DFT results

* KPb(CO3)F (space group P-6m2, hexagonal): r2SCAN electronic permittivity by r2SCAN 2.97
* NaPF6 (space group R-3m, rhombohedral): r2SCAN net magnetic moment 0.0 μB per atom
* LiPdH3 (space group Pm-3m): PBE calculated band gap 0.0 eV
* Li2MgGa (space group F-43m, cubic): r2SCAN root-mean-square Fermi velocity 9.98 10⁵ m/s